Within vdW-DF3-opt2, Sr3CdBr8 [R-3m] is found to have a net spin moment of 0.00 μ_B/atom.
monoclinic Gd$_3$(OH)$_3$S$_3$·H$_2$O [Cm] was studied in r²SCAN+rVV10, where its net spin moment equals 0.00 μ_B/atom.
Within r²SCAN+U+rVV10, tetragonal ZnMnF$_4$ [I4$_1$md] is found to have a net spin moment of 0.00 μ_B/atom.
LiHgCl3 [I-4m2] was studied in r²SCAN+rVV10, where its net spin moment equals 0.00 μ_B/atom.
La4O4Se3 [Amm2] was studied in r2SCAN, where its net spin moment equals 0.00 μ_B/atom.
Mn2RhS4 [Imma] was studied in r²SCAN+rVV10, where its net spin moment equals 0.00 μ_B/atom.
Within PBE, rhombohedral ScAl$_3$O$_3$N$_2$ [R3m] is found to have a net spin moment of 0.00 μ_B/atom.
Within r²SCAN+rVV10, stannite Cu$_2$ZnSnSe$_4$ is found to have a net spin moment of 0.00 μ_B/atom.
Within r²SCAN+U+rVV10, orthorhombic TlCoCl$_3$ [Pnma] is found to have a net spin moment of 0.00 μ_B/atom.
cubic Li$_2$CaSn [Fm$\bar{3}$m] was studied in r2SCAN, where its net spin moment equals 0.00 μ_B/atom.
Within PBE, TlAlF4 [I-42m] is found to have a net spin moment of 0.00 μ_B/atom.
Within r²SCAN+U, cubic Sr$_2$MnFeO$_6$ [Fm$\bar{3}$m] is found to have a net spin moment of 0.74 μ_B/atom.
monoclinic HBO$_2$ [Cc] was studied in PBE0, where its net spin moment equals 0.00 μ_B/atom.
cubic Rb$_2$NaYCl$_6$ [Fm$\bar{3}$m] was studied in r²SCAN+rVV10, where its net spin moment equals 0.00 μ_B/atom.
tetragonal CsTaO$_3$ [P4mm] was studied in r2SCAN, where its net spin moment equals 0.00 μ_B/atom.
orthorhombic ThUIr$_2$Ge$_4$ [Immm] was studied in PBE, where its net spin moment equals 0.00 μ_B/atom.